Calculations on GeK2MgO4 (I-4, #82) with PBEsol yield a total (electronic + ionic) dielectric constant of 8.9. With PBEsol, we obtain for Ag2CsF6Rh (R-3, #148) (+1.6% [11-20] uniaxial strain, lateral dimensions fixed) a total (electronic + ionic) dielectric constant of 7.3. With PBEsol, we obtain for spinel CdIn2O4 (Fd-3m, #227) (remark: doubtful) a total (electronic + ionic) dielectric constant of 11.3. With r2SCAN, we obtain for Ca3F2Sn (Cmcm, #63) (biaxially strained by +1.6% in the (001) plane) a total (electronic + ionic) dielectric constant of 22.1.